## reaction Mo(cyclo[CCHCHCHCHCH])* → Mo* + cyclo[CCHCHCHCHCH]* on Mo(321) precovered with 7.2 C per nm², surface cell area 1.11 nm²
RPBE//rev-vdW-DF2 results
remark: this method puts whole depositions too far uphill; the surface itself rearranges; the layer rearranges into a higher form than its reference, and a lower one may exist
reaction energy with each species adsorbed separately: 0.13 eV

## AlN(0001) at 0.75 monolayer F coverage (per outermost Al atom), etch step *AlF + *N + HF(g) + HF(g) → *AlF-F + *N-H + HF(g) (HF splitting its H-F bond over AlF and N, with a second HF as the proton's relay), initial N–Al bond lengths of 1.91, 1.93, 1.94 and 1.95 Å for one N at the site, 1.00 nm² cell
rev-vdW-DF2//r2SCAN+rVV10 results
remark: not checked against measurements; other bonds change too; the polar slab has an unscreened field
net energy change from isolated reactants to isolated products: -1.23 eV

## elementary step SiCl2CH2CHCH2* → CH2CHCH2* + SiCl2* over (Ni,Si)-terminated NiSi(010) indexed with b < a < c
r2SCAN+rVV10//rev-vdW-DF2 results
remark: not checked against measurements
reaction energy with each species adsorbed separately: 0.05 eV

## the reaction Hf(CpH)Cl2* → HfCl2* + CpH* on Hf/N-terminated HfN(100)
rev-vdW-DF2 results
remark: this method puts whole depositions too far uphill
reaction energy with each species adsorbed separately: 0.56 eV

## (0001)-oriented beta-Si3N4 with surface concentrations of 6.0 NH2/nm2 and 6.0 NH/nm2, reaction N-H* + N-Zr(NMe2)3* → (N)2Zr(NMe2)2* + HNMe2 (later ligand exchange; following N-H* + Zr(NMe2)4 → N-Zr(NMe2)3* + HNMe2; the grafted Zr is bonded to one NH and one NH2 of the surface), 1.50 nm² supercell
rev-vdW-DF2//r2SCAN+rVV10 results
remark: not checked against measurements; may be largely strain
reaction energy to the separated products: 0.65 eV
reaction energy with the products still adsorbed: 0.01 eV
energy cost of releasing the product molecule from the surface into the gas phase: 0.64 eV

## Al2SiO5 (amorphous), reaction Si-O + H2 → Si-H + H-O of one molecule with one Si-O bond, one site chosen for a low-lying TS, bond length 1.57 Å, attacked Si neighbors: 4 O, leaving O neighbors: 1 Si + 1 Al, Si–O–Al angle: 147°
r2SCAN+rVV10 results
remark: this method missed its lab check on reaction energies; a learned potential made the glass; the search is unsure in glasses with a metal; the attacked bond doesn't fully break
reaction energy relative to the gas-phase molecule and the pristine glass (negative = exothermic): 0.87 eV

## CCHCHCHCHC(a) → CCHCHCHCC(a) + H(a) on the Ir(100) facet
optB88-vdW//rev-vdW-DF2 results
remark: not checked against measurements
reaction energy with each species adsorbed separately: -0.32 eV

## surface step H2* + Cl* → HCl* + H* over Al-terminated Ni2Al3(10-11)
rev-vdW-DF2 results
remark: not checked against measurements
reaction energy with each species adsorbed separately: 1.42 eV

## the reaction SiH3CH3* → SiH2CH3* + H* on Si-terminated NbSi2(10-12) precovered with 5.2 I per nm², 1.53 nm² cell
rev-vdW-DF2 results
remark: not checked against measurements; the surface itself rearranges; an adsorbed state may be short-lived; the layer rearranges into a higher form than its reference, and a lower one may exist
reaction energy with each species adsorbed separately: -0.50 eV

## the reaction CH3NH* → CH3* + NH* on Al-terminated NiAl(100)
rev-vdW-DF2 results
remark: not checked against measurements
reaction energy with each species adsorbed separately: -0.37 eV

## cleavage of H from the cyclic adsorbate cyclo[C(C(CH)(CH3))CHCHC(CH3)(O)CHCH]*, leaving cyclo[C(C(CH)(CH3))CCHC(CH3)(O)CHCH]* and H*, on Ru(10-11)
optB88-vdW//rev-vdW-DF2 results
remark: not checked against measurements
reaction energy with each species adsorbed separately: -0.33 eV

## SiH3Cl* → SiH3* + Cl* over Si-terminated Mo3Si(110) in the presence of 3.7 PF3 per nm², surface cell area 1.35 nm²
RPBE//rev-vdW-DF2 results
remark: not checked against measurements; the layer rearranges into a higher form than its reference, and a lower one may exist
reaction energy with each species adsorbed separately: 0.05 eV